SiO2 on Si(001) (model 3), Si atom (bonded to 3 Si at 2.34 to 2.35 Å; 0.0 Å from the defect's centre; 0.7 Å into the Si from the interface) at a Si dangling bond (backed by three Si, a model of the Pb1 centre) (charge -1; 0.7 Å into the Si from the interface) in a stack by r2SCAN ΔSCF on HSE06 geometries (remark: atoms' shifts narrowly missed their lab check; one small model of the interface; the frozen core made Si's shifts 12% too large in test molecules) -> Si 2p BE shift (zero at the mean line inside defect-free Si) -1.65 eV
Si (silicon), nearest-neighbor Ge_Si–S_Si pair, charge 0, atom: Si with 3 Si at 2.34 to 2.35 Å and 1 S at 2.36 Å, 2.4 Å from the defect by r2SCAN ΔSCF (remark: such values missed their lab check; one k-point can split like atoms by about 0.3 eV; the frozen core may make Si's shifts 10 to 20% too large; less sure, as charge may have moved towards the hole) -> Si 2p BE shift vs. pristine crystal 0.45 eV, final-state term of the Si 2p CLS (referenced to the defect-free bulk) -0.35 eV
SiO2 on the polar planes of SiC (4H polytype), Si atom (bonded to 4 C at 1.79 to 1.92 Å; 1.8 Å from the defect's centre; 1.4 Å into the 4H-SiC from the interface at the C face (000-1) of 4H-SiC) at a C dangling bond (backed by three Si) (charge -1; 0.8 Å into the 4H-SiC from the interface at the C face (000-1) of 4H-SiC) in a stack by PBEsol ΔSCF on HSE06 geometries (remark: atoms' shifts narrowly missed their lab check; one small model of the interface; the frozen core made Si's shifts 12% too large in test molecules) -> ΔE_B(Si 2p) relative to the mean E_B inside the 4H-SiC without the defect -0.93 eV, initial-state Si 2p CLS vs. the mean line of the defect-free 4H-SiC interior -1.02 eV, core-hole relaxation contribution to the Si 2p chemical shift vs. the defect-free 4H-SiC interior average 0.09 eV